## an O vacancy in amorphous In-Ga-Zn oxide (In:Ga:Zn = 2:3:1), mean over samples, Fermi level at the conduction band minimum, against ½O2
DD-PBE0 results
remark: a learned potential made the glass; not checked against measurements
combined formation (lowest) and long-range migration energy, E_f + Eb, in the +2 charge state: 4.55 eV